Q: What does HSE06 hybrid DFT give for Na at the Al position (Na_Al) in O-Al glass (40 at.% Al, balance O) (mean across sites) (remark: this method missed its lab check; a learned potential made the glass; only 1 of 6 sites gave a value)?
A: The vertical (Franck–Condon) -2 → -1 transition level above the VBM is 0.52 eV and the energy separation from the vertical -2 → -1 level up to the conduction band edge is 5.04 eV.

Q: What does HSE06 hybrid DFT give for N on O's site in amorphous InGaZnO4 (mean over sites) (remark: this method missed its lab check; a learned potential made the glass; often inside a band)?
A: The vertical (Franck–Condon) 0 → -1 transition level above the VBM is 2.97 eV and the energy separation from the vertical 0 → -1 level up to the conduction band edge is -0.33 eV.

Task: estimate the HSE06 hybrid DFT result for S at the Hf position (S_Hf) in O-Hf-Si glass (16.7 at.% Hf and 16.7 at.% Si, balance O) (mean across sites) (remark: this method missed its lab check; a learned potential made the glass; often inside a band).
Answer: vertical (Franck–Condon) +1 → +2 transition level above the VBM -0.43 eV and energy separation from the vertical +1 → +2 level up to the conduction band edge 6.36 eV

Task: estimate the HSE06 hybrid DFT result for an interstitial C atom (C_i) in O-Hf glass (33.3 at.% Hf, balance O) (mean across sites) (remark: this method missed its lab check; a learned potential made the glass; often inside a band).
Answer: vertical (Franck–Condon) +2 → +3 transition level above the VBM -0.06 eV and energy separation from the vertical +2 → +3 level up to the conduction band edge 5.65 eV